DFT results

At the rev-vdW-DF2 level, Al₅Rh₂ (#194) shows a density of states within about 0.4 eV of the Fermi energy of 0.171 states/eV per atom. According to PBEsol+U+D3, substitutional copper on the magnesium site (site 3 of 3) in Zn₂Cd₂Mg₃O₇ (#8) (1-in-9 replacement) has a total magnetic moment per cell of 1 μB and a maximum local spin moment of 0.679 μB. According to r²SCAN, Ca4IrCu (C2/c) has a density of states within about 0.4 eV of the Fermi energy of 0.500 states/eV per atom. According to optB88-vdW, the (100) surface of Rb5H3Cl2 (C2/m) (6.2 Å film) (remark: doubtful: it includes the strain energy of another functional's geometry) has a γ_surf of 0.42 J/m^2. At the r²SCAN level, a (100)-oriented SnInAu₂Ba surface (#119) (6.9 Å thick layer) (remark: doubtful) shows a density of states within about 0.2 eV of the Fermi energy of 0.573 states/eV per atom. At the r²SCAN+rVV10 level, As substituting for Si in WMn2Si (P4/mmm) (1 in 8) (remark: doubtful) shows a substitution energy E_sub of 1.40 eV. At the r²SCAN+D3(BJ) level, substitutional arsenic on the selenium site (site 2 of 5) in Sn₄TaSe₁₀ (#164) (1-in-30 replacement) shows a unit-cell parameter a of 3.753 Å, a unit-cell edge length c of 31.22 Å, an average of the 3 shortest interatomic distances from the doping site of 2.691 Å and an atomic volume change ΔΩ/Ω0 of -0.216 %. According to PET-MAD-S 1.6 (machine-learned potential), a neutral silver-site vacancy in Cu₇Ag (#65) (32-atom cell, Cu-rich growth conditions) has a formation enthalpy of 1.46 eV. According to SG4, a (11-20)-oriented InCdTlBr₆ surface (#149) (14.0 Å thick layer) has a VBM depth below vacuum of 6.84 eV. At the PBEsol level, a sheet of UO2Br shows a unit-cell parameter a of 3.967 Å, a length of lattice vector b of 4.111 Å, a ⟨dNN⟩ of 2.298 Å, an out-of-plane distance between the outermost atoms of 7.428 Å and an average distance from Br to its 3 nearest neighbors of 2.950 Å. According to sX-LDA, substitutional silicon on the tellurium site in Bi₂O₂Te (bismuth oxytelluride) (#139) (1-in-5 replacement) has a theoretical largest energy gap near the Fermi level of 0.543 eV and a theoretical energy of the lowest unoccupied state relative to the highest occupied state of 0.543 eV. At the AM05 level, substitutional tantalum on the yttrium site in Al₂Pd₄YCa (#187) (1-in-4 replacement) shows a density of states within about 0.4 eV of the Fermi energy of 0.532 states/eV per atom. At the PBEsol level, ordered RhAl₀.₁₂₅Ga₀.₈₇₅ (#146) shows a maximum zone-centre vibrational frequency of the computational cell of 356.2 cm⁻¹ and an excess enthalpy over a mechanical mixture of P213 RhAl and P213 RhGa of -0.518 meV per atom. According to HSE06, substitutional niobium on the silicon site in SrSiO₃ (strontium metasilicate) (#221) (25% Nb substitution) has a total magnetic moment per cell of 1 μB and a maximum local spin moment of 0.770 μB. At the WC level, HgZnBeCdTe₄ (#82) shows a theoretical band gap of 0.91 eV. At the r²SCAN+D3(BJ)-ATM level, Ga2Al5GeSb8 (C2) (far pair) (remark: doubtful) shows a defect–defect interaction energy (negative if attractive) of -0.059 eV. According to LDA, substitutional gallium on the cobalt site (6-fold site) in Co₇Zr₄Ge₆ (#229) (1-in-14 replacement) (remark: doubtful: it includes the strain energy of another functional's geometry) has a substitution energy E_sub of 2.30 eV. At the r²SCAN level, a neutral aluminum-site vacancy (site 3 of 4) in ordered Sc₀.₂₅In₀.₂₅Al₀.₅N (#156) (48-atom supercell) shows an average outward relaxation of the first-neighbor shell around the defect of 0.350 Å and a largest displacement of a host atom of 0.409 Å. According to r²SCAN, a neutral nickel-site vacancy (site 1 of 4) in Zn₃Ni₈Zr (#156) (36-atom supercell) has a density of states within about 0.4 eV of the Fermi energy of 0.941 states/eV per atom. According to HSE06, substitutional platinum on the gold site in InAg₂AuCa₄ (#166) (1-in-4 replacement) has a density of states within about 0.4 eV of the Fermi energy of 0.456 states/eV per atom. At the r²SCAN+D3(BJ) level, a (100)-oriented YB surface (#63) (7.0 Å thick layer) shows a WF of 3.79 eV. At the LDA+U level, Zn substituting for Ta in KTaO3 (Pm-3m) (1 in 8) shows a total magnetic moment per cell of 2.917 μB and a maximum local spin moment of 0.260 μB. At the r²SCAN level, substitutional tin on the indium site in InCu (#194) (1-in-12 replacement) shows a unit-cell parameter a of 7.820 Å, a unit-cell edge length c of 4.225 Å, an average of the 6 shortest interatomic distances from the doping site of 2.812 Å and an atomic volume change ΔΩ/Ω0 of 0.674 %. At the PBEsol+SOC level, VTa₂Si₂ (#127) shows a density of states within about 0.4 eV of the Fermi energy of 0.647 states/eV per atom.